Computed values

[r²SCAN] FeNi2Co2Pt4 (Cm): mean Ni-site bond distance (CN = 12) = 2.649 angstrom
[r²SCAN] Ni2Pd5 (C2/m): mean Ni-site bond distance (CN = 12) = 2.683 angstrom
[r²SCAN] V3Ni2 (C2/c): mean Ni-site bond distance (CN = 12) = 2.567 angstrom
[GGA-PBEsol] NiAgRu6 (P2/m): mean Ni-site bond distance (CN = 12) = 2.683 angstrom
[GGA-PBEsol] Au4Ni2Li3 (C2/m): mean Ni-site bond distance (CN = 12) = 2.657 angstrom
[GGA-PBEsol] Ni2Cu4Al (C2/m): mean Ni-site bond distance (CN = 12) = 2.518 angstrom
[r²SCAN] Pt3Ni4Sn (C2/m): mean Ni-site bond distance (CN = 12) = 2.670 angstrom
[r²SCAN] Cu4NiSn (C2): mean Ni-site bond distance (CN = 12) = 2.627 angstrom